Simulation summary

| crystal | system | method | remark | stable charge state q for E_F anywhere in the GaAs band gap [e] |
|---|---|---|---|---|
| Ga dangling bond (backed by two As and one O) with added NH2 near the interface of Al2O3 on Ga-terminated GaAs(001) | distance into GaAs from interface 1: 0.7 Å (upper cation-terminated (001) face of GaAs, Al₂O₃ overlayer) | DFT-HSE06 | one site in one model; shallow levels aren't counted; a lower structure may be missing; the passivant also bonds to other atoms | 0.00 |